H-saturated diamond(110), reaction Cl(g) + H* → HCl(g) (abstraction by a radical) at a surface C atom, 1.07 nm² slab cell / RPBE//r²SCAN+rVV10 (remark: r2SCAN+rVV10 missed its lab check on barriers; no saddle was found; the surface has already gained unpaired spins) / Ea from the adsorbed state: 0.63 eV
Ge(110) surface covered with adsorbed chlorine, reaction AsH3(g) + Cl* → AsH2* + HCl(g) (exchange with a surface group; the two bonds swap partners) at a surface Ge atom, 1.36 nm² slab cell / rev-vdW-DF2//r²SCAN+rVV10 (remark: not checked against measurements; includes the strain of a crowded layer) / Ea from the adsorbed state: 1.96 eV / apparent activation energy (TS relative to the separated reactants): 1.69 eV / reverse activation energy from the adsorbed products: 2.16 eV / overall energy barrier including desorption (largest rise from any state to a later one): 1.96 eV
OH-terminated amorphous SiO2 (4.1 OH/nm²), reaction O-H* + O-SnBr3* → (O)2SnBr2* + HBr (later ligand exchange; following O-H* + SnBr4 → O-SnBr3* + HBr; the grafted Sn is bonded to one O of the surface), 1.45 nm² slab cell / ωB97M-V//r²SCAN+rVV10 with a CCSD(T) cluster correction (remark: r2SCAN+rVV10 missed its lab check on barriers; one patch of a glass that a learned potential made) / ΔE‡: 1.34 eV / reverse activation energy from the adsorbed products: 0.51 eV / overall energy barrier including desorption (largest rise from any state to a later one): 1.34 eV
amorphous AlOF (a-AlOF), ligand transfer F* + HBr → Br* + HF, which hands Br to a top Al atom (originally bonded to 4 F and 2 O), lateral cell area of 1.39 nm² / HSE06-D3(BJ)//r²SCAN+rVV10 (remark: r2SCAN+rVV10 missed its lab check on barriers; a higher saddle may lie on the way; one site of one small amorphous model; the barrier may be largely the molecule's release from another site; the starting site has a lower form) / Ea from the adsorbed state: 0.79 eV / energy of the transition state relative to the isolated reactants: 0.18 eV / reverse activation energy from the adsorbed products: 0.06 eV / overall barrier including desorption (largest rise from any state to a later one): 0.79 eV